According to r2SCAN+U, strontium tantalum vanadium oxide (Sr2TaVO6) (space group I4/mmm) has a net moment of 0.0 μB/atom.

At the DFT-r2SCAN level, NaGdRu3Si2As (space group P4/nmm) shows an energy of formation of -0.8 eV/atom.

At the DFT-r2SCAN level, Ni16Pt15AuGe7Si24B (space group P1) shows a volume of 14 Å³/atom.

According to DFT-r2SCAN, Sc2Zr2GeSi2Se (space group Cmcm) has a shear modulus of 73 GPa and a Young's modulus of 180 GPa.

According to DFT-r2SCAN, a (101) slab of strontium cobalt germanide (SrCoGe3) (space group I4mm) (ISPIN = 1) has a surface energy of 1.0 J/m2.

At the r2SCAN+rVV10 level, magnesium palladium telluride (MgPdTe2) (space group P4/mmm) shows a bulk modulus of 74 GPa.

According to r2SCAN+rVV10, barium telluride (BaTe) (space group P6_3/mmc) has a shear modulus of 17 GPa and a Young's modulus of 44 GPa.

At the DFT-HSE06 level, copper phosphide (CuP15) (space group P2_1/c) shows a calculated band gap of 1.8 eV.

According to r2SCAN+rVV10, a (0001) slab of tantalum selenide (TaSe2) (space group P-62c) has a surface energy of 0.2 J/m2.

At the r2SCANh level, Sr4Ag6MgHg(AsO4)6 (space group P-1) shows a volume of 14 Å³/atom.

According to r2SCAN+rVV10, LiMg2AlTeSe3 (space group P-3m1) has a density of 4.05 g/cm³, an energy above competing phases of 46 meV/atom and a cohesive energy of 3.66 eV/atom.

According to r2SCAN+rVV10, SbSe2 (space group C2/m) has a volume of 28 Å³/atom.